Simulation summary

Formula & Space group & Theory & Mean Bader charge on lithium atoms [e] & Mean Bader charge on nickel atoms [e] & Mean Bader charge on silicon atoms [e] & Mean Bader charge on oxygen atoms [e] \\
\hline
Li2NiSiO4 & Pc & r2SCAN+U & 0.90 & 1.31 & 3.30 & -1.60 \\